DFT results

According to DFT (LDA), monoclinic calcium vanadium oxide (CaV2O6) (space group C2/m) (at a pressure of 6 GPa) has a hole mass (harmonic mean over directions) of 1.757 m_e.
According to DFT-PBEsol, Mg5ZnO6 (space group C2/m) (+2.4% biaxial strain in the (001) plane) has an electron effective mass of 0.32 electron masses.
According to DFT-PBE, trigonal GeSi5 (space group P3m1) (at a pressure of 3 GPa) has a volume of 20.2 Å³ per atom.
At the PET-OMat-S (machine-learned potential) level, half-Heusler TiPtGe shows a lowest optical phonon at the zone centre (negative if imaginary) of 189.7 cm⁻¹.
According to TPSS, orthorhombic tantalum tungsten molybdenum nitride (Ta2W3MoN6) (space group Amm2) (uniaxially strained by +4.5% along [010]) has a density of states within about 0.4 eV of the Fermi level of 0.489 states/eV per atom, an energy relative to the unstrained cell of 33.24 meV/atom and a uniaxial stress, positive in tension of 21.84 GPa.
At the DFT-r2SCAN level, monoclinic aluminum gallium oxide (Al3GaO6) (space group Cm) ((010) plane strained biaxially by +4.5%) shows a volume of 10.4 Å³ per atom.
At the PET-OMat-S (machine-learned potential) level, CuAu-ordered Ga2AsSb (space group P-4m2) shows a shear modulus (Hill average) of 32.83 GPa, a Young's modulus (Hill average) of 81.19 GPa, an elastic constant C11 of 100.2 GPa, an elastic constant C12 of 18.50 GPa, an elastic constant C13 of 35.87 GPa and an elastic constant C33 of 81.13 GPa.
According to PBE+D3(BJ), rhombohedral GeSiC2 (space group R3m) (at a pressure of 2 GPa) has a lattice constant a of 3.139 Å, a lattice constant c of 16.42 Å, a density of 4.434 g/cm³, a mean distance to the nearest neighbour of 1.894 Å, a shortest distance from Si to its first shell of neighbours of 1.859 Å and a longest distance from Si to its first shell of neighbours of 1.859 Å.